First-principles data

With B3LYP, we obtain for NaInF4 (R-3m) a calculated Eg^dir of 6.893 eV.
With DFT-r2SCAN, we obtain for cubic double perovskite AlO₆SbSr₂ (remark: doubtful) a calculated Eg^dir of 3.015 eV.